DFT results

* wurtzite GaN (P6_3mc, no. 186), iron at an interstitial site (Fe_i), charge +1, spin 3/2, about C3v symmetry, nucleus: Ga with 4 N at 1.94 to 1.95 Å, 3.83 Å from the atom with the most spin, mean of 3 alike: HSE06 hybrid DFT nuclear quadrupole coupling constant (NQCC) of gallium-69 -3.84 MHz, asymmetry parameter η 0.51, Voronoi spin population of the atom 0.001 electrons, spin-up minus spin-down p occupation in the atom's PAW sphere 0.001 electrons